{"compound": "wurtzite-stannite Cu2MgSiSe4", "method": "r2SCAN+rVV10 with the gap of HSE06, with independent particles", "maximum principal long-wavelength index of refraction": 2.59, "single-oscillator energy E0 [eV]": 5.4}
{"compound": "Bi3InO6", "space_group": "R-3", "method": "r2SCAN with the gap of HSE06, with independent particles", "maximum principal long-wavelength index of refraction": 2.30, "single-oscillator energy E0 [eV]": 6.5}
{"compound": "Na3MoN3", "space_group": "Cc", "method": "r2SCAN with the gap of HSE06, with independent particles", "maximum principal long-wavelength index of refraction": 2.24, "single-oscillator energy E0 [eV]": 5.9}
{"compound": "Ge7Si25", "space_group": "P1", "method": "r2SCAN with the gap of HSE06, with independent particles", "maximum principal long-wavelength index of refraction": 3.41, "single-oscillator energy E0 [eV]": 4.3}
{"compound": "K2Sr2Si2O7", "space_group": "P-31m", "method": "r2SCAN with the gap of HSE06, with independent particles", "maximum principal long-wavelength index of refraction": 1.65, "single-oscillator energy E0 [eV]": 12.6}
{"compound": "SnGeO3", "space_group": "R-3", "method": "r2SCAN with the gap of HSE06, with independent particles", "maximum principal long-wavelength index of refraction": 2.13, "single-oscillator energy E0 [eV]": 6.5}
{"compound": "monoclinic wolframite scandium niobate", "method": "r2SCAN with the gap of HSE06, with independent particles", "maximum principal long-wavelength index of refraction": 2.21, "single-oscillator energy E0 [eV]": 8.4}
{"compound": "cubic perovskite BTO", "method": "r2SCAN with the gap of HSE06, with independent particles", "maximum principal long-wavelength index of refraction": 2.31, "single-oscillator energy E0 [eV]": 6.9}
{"compound": "MgHg2Te3", "space_group": "Cc", "method": "r2SCAN+rVV10 with the gap of HSE06, with independent particles", "maximum principal long-wavelength index of refraction": 2.97, "single-oscillator energy E0 [eV]": 3.1}
{"compound": "Y3SbO7", "space_group": "Cmcm", "method": "r2SCAN with the gap of HSE06, with independent particles", "maximum principal long-wavelength index of refraction": 1.92, "single-oscillator energy E0 [eV]": 10.7}
{"compound": "Ba3Sn2O7", "space_group": "I4/mmm", "method": "r2SCAN with the gap of HSE06, with independent particles", "maximum principal long-wavelength index of refraction": 1.98, "single-oscillator energy E0 [eV]": 9.1}
{"compound": "GaSbS3", "space_group": "Cmc21", "method": "r2SCAN with the gap of HSE06, with independent particles", "maximum principal long-wavelength index of refraction": 3.28, "single-oscillator energy E0 [eV]": 4.1}
{"compound": "Mg2TeO5", "space_group": "C2/c", "method": "r2SCAN with the gap of HSE06, with independent particles", "maximum principal long-wavelength index of refraction": 1.82, "single-oscillator energy E0 [eV]": 10.8}
{"compound": "Ti3GeO8", "space_group": "C222", "system": "gap: own", "method": "r2SCAN with the gap of HSE06, with independent particles", "maximum principal long-wavelength index of refraction": 2.20, "single-oscillator energy E0 [eV]": 7.7}
{"compound": "K2In2Te3", "space_group": "C2/m", "method": "r2SCAN+rVV10 with the gap of HSE06, with independent particles", "maximum principal long-wavelength index of refraction": 2.56, "single-oscillator energy E0 [eV]": 4.4}
{"compound": "scheelite-type BaMoO4", "space_group": "I41/a", "method": "r2SCAN with the gap of HSE06, with independent particles", "maximum principal long-wavelength index of refraction": 1.95, "single-oscillator energy E0 [eV]": 9.1}
{"compound": "Al4SiC4", "space_group": "P63mc", "system": "gap: G0W0", "method": "r2SCAN with the gap of G0W0@r2SCAN, with independent particles", "maximum principal long-wavelength index of refraction": 2.66, "single-oscillator energy E0 [eV]": 6.9}
{"compound": "Zn2Ge3O8", "space_group": "P4332", "method": "r2SCAN with the gap of HSE06, with independent particles", "maximum principal long-wavelength index of refraction": 1.85, "single-oscillator energy E0 [eV]": 11.0}
{"compound": "Sr-hardystonite (strontium zinc silicate)", "method": "r2SCAN with the gap of HSE06, with independent particles", "maximum principal long-wavelength index of refraction": 1.66, "single-oscillator energy E0 [eV]": 13.1}
{"compound": "CaPbTe2", "space_group": "R-3m", "method": "r2SCAN+rVV10 with the gap of HSE06, with independent particles", "maximum principal long-wavelength index of refraction": 3.12, "single-oscillator energy E0 [eV]": 4.0}
{"compound": "BaLu2Te4", "space_group": "Pnma", "method": "r2SCAN with the gap of HSE06, with independent particles", "maximum principal long-wavelength index of refraction": 2.76, "single-oscillator energy E0 [eV]": 4.5}
{"compound": "GaSiO3", "space_group": "C2/c", "method": "r2SCAN with the gap of HSE06, with independent particles", "maximum principal long-wavelength index of refraction": 1.92, "single-oscillator energy E0 [eV]": 8.8}
{"compound": "Ca3Al3SbSi2O14", "space_group": "P321", "method": "r2SCAN with the gap of HSE06, with independent particles", "maximum principal long-wavelength index of refraction": 1.69, "single-oscillator energy E0 [eV]": 12.7}
{"compound": "SrIn2O4", "space_group": "Pnma", "method": "r2SCAN with the gap of HSE06, with independent particles", "maximum principal long-wavelength index of refraction": 1.99, "single-oscillator energy E0 [eV]": 9.0}